Calculated properties

According to BEEF-vdW, a Ni-for-Cu substitution (NiCu) (5-fold site) in orthorhombic Sr2AgCu3P4 in No. 21 (sublattice concentration 1/9) has a substitution energy of -0.77 eV.